Calculated properties

We ran HSE06 on a selenium-site vacancy in NaSmSe2 (R-3m) (remark: further charges may be stable; 4f levels left out) and found that its charge-state transition level (+/2+) referenced to the VBM is 1.75 eV, its charge-state transition level (+/2+) under the CBM is 0.79 eV, its charge-state transition level (0/+) referenced to the VBM is 2.44 eV and its charge-state transition level (0/+) under the CBM is 0.10 eV.
When Cu on Hg's site in CuHg2GaS4 (I-4) (site 2b at 0 0 0.5) is calculated with r2SCAN with HSE06 band edges, the charge-state transition level (-/0) referenced to the VBM is 0.12 eV and the charge-state transition level (-/0) under the CBM is 0.86 eV.
We ran r2SCAN+rVV10 with HSE06 band edges on interstitial hydrogen in HfI4 (C2/c) and found that its charge-state transition level (-/+) referenced to the VBM is 1.43 eV and its charge-state transition level (-/+) under the CBM is 1.44 eV.
When interstitial H in TbHo3S6 (P21/m) is calculated with DD-RSH-CAM (remark: 4f levels left out), the charge-state transition level (-/+) referenced to the VBM is 1.76 eV and the charge-state transition level (-/+) under the CBM is 0.43 eV.